Relaxed structures from a DFT study of one C atom on free-standing graphene with a single C vacancy whose 3 rim atoms are replaced by N

They can include metastable forms, forms that only their symmetry keeps from distorting, and reference structures, such as a clean host or a free molecule. Many lattices were held, and may come from another functional. Learned potentials proposed many of the starting structures, and made any amorphous part.

A sheet (69 C and 3 N atoms, net moment 1 μB), relaxed in r2SCAN+rVV10:
72
Lattice="14.7365 0 0 -7.3683 12.7622 0 0 0 14" pbc="T T F"
C -0.001 0 0.001
C 2.446 0.003 0.001
C 4.899 0.004 0.001
C 7.367 0.002 0.002
C 9.835 0.004 0.002
C 12.287 0.002 0.002
N 0 1.378 0.001
C 2.437 1.408 0.001
C 4.904 1.417 0.001
C 7.367 1.418 0.001
C 9.83 1.417 0.001
C 12.298 1.407 0.001
C 1.225 2.12 0.001
C 3.673 2.122 0.001
C 6.136 2.127 0.001
C 8.597 2.127 0.001
C 11.061 2.122 0.001
C 13.509 2.12 0.001
C -1.218 3.523 0.001
C 1.216 3.524 0.002
C 3.678 3.54 0.001
C 6.138 3.545 0.001
C 8.597 3.544 0.001
C 11.056 3.54 0.001
C 2.452 4.242 0.002
C 12.282 4.242 0.002
C -0.001 4.255 0.002
C 4.909 4.252 0.001
C 7.367 4.255 0.001
C 9.824 4.252 0.001
C -2.455 5.666 0.002
C -0.001 5.663 0.002
C 2.453 5.666 0.002
C 4.911 5.672 0.001
C 7.367 5.674 0.001
C 9.823 5.672 0.001
C -1.231 6.379 0.002
C 1.229 6.379 0.002
C 3.684 6.381 0.002
C 6.14 6.384 0.001
C 8.594 6.384 0.001
C 11.05 6.381 0.002
C -3.69 7.805 0.002
C -1.231 7.798 0.002
C 1.229 7.798 0.002
C 3.687 7.804 0.002
C 6.141 7.806 0.002
C 8.592 7.806 0.001
C -2.461 8.508 0.002
C -0.001 8.508 0.002
C 2.458 8.508 0.002
C 4.92 8.517 0.002
C 7.367 8.519 0.001
C 9.814 8.517 0.002
C -4.927 9.947 0.001
C -2.465 9.931 0.002
C -0.001 9.929 0.002
C 2.463 9.931 0.002
C 4.924 9.946 0.002
C 7.366 9.947 0.001
C -3.685 10.635 0.002
C -1.231 10.639 0.002
C 1.228 10.638 0.002
C 3.682 10.635 0.002
C 6.144 10.64 0.002
C 8.589 10.642 0.001
N -6.176 12.073 0.001
C -3.71 12.055 0.001
C -1.236 12.054 0.002
C 1.234 12.055 0.002
C 3.708 12.055 0.002
N 6.174 12.073 0.002
